Computed values

Calculations on one impact of a neutral 25 eV Ar atom on fluorinated monoclinic HfO2(-111) surface with 18.3 F atoms per nm² (incident at 55° from the normal, on a line that passes 1.61 Å from F 1.2 Å above the top and 1.79 Å from F 0.3 Å above the top, slab at 0 K, depths below the host's highest atom, negative above it) with r2SCAN molecular dynamics (remark: one trajectory, not a mean) yield a kinetic energy of the projectile (at 36.9 fs) of 20.00 eV, a kinetic energy of the projectile (at 43.4 fs) of 17.08 eV, a kinetic energy of the projectile (at 53.5 fs) of 8.34 eV, a kinetic energy of the projectile (at 83.9 fs) of 2.47 eV, a kinetic energy of the projectile (at 113.8 fs) of 5.85 eV and a kinetic energy of the projectile (at 137.8 fs) of 6.10 eV. Calculations on one impact of a neutral 25 eV He atom on rearranged form of amorphous Si3N4 with F and NH (incident along the normal, aimed at a point 0.1 Å from the highest Si atom, on a line that passes 0.69 Å from F 0.6 Å above the top and 0.10 Å from Si 0.8 Å below the top, slab at 0 K, depths below the host's highest atom, negative above it) with r2SCAN molecular dynamics (remark: one trajectory, not a mean; a learned potential made the glass) yield a kinetic energy of the projectile (at 11 fs) of 17.51 eV, a kinetic energy of the projectile (at 13.3 fs) of 15.78 eV, a kinetic energy of the projectile (at 23.9 fs) of 7.79 eV, a kinetic energy of the projectile (at 36.4 fs) of 10.95 eV, a kinetic energy of the projectile (at 44.9 fs) of 11.01 eV and a kinetic energy of the projectile (at 56.1 fs) of 11.02 eV. Calculations on one impact of a neutral 25 eV Kr atom on initially clean buckled-dimer Si(100)-p(2×2) with 10.2 Cl atoms added per nm² (incident along the normal, on a line that passes 1.55 Å from Cl 0.7 Å below the top and 1.81 Å from Cl 1.9 Å below the top, slab at 0 K, depths below the host's highest atom, negative above it) with r2SCAN molecular dynamics (remark: one trajectory, not a mean) yield a kinetic energy of the projectile (at 47.2 fs) of 15.00 eV, a kinetic energy of the projectile (at 58.9 fs) of 10.81 eV, a kinetic energy of the projectile (at 126.6 fs) of 3.69 eV, a kinetic energy of the projectile (at 258.6 fs) of 1.17 eV, a kinetic energy of the projectile (at 393.6 fs) of 1.68 eV and a kinetic energy of the projectile (at 516.6 fs) of 2.07 eV.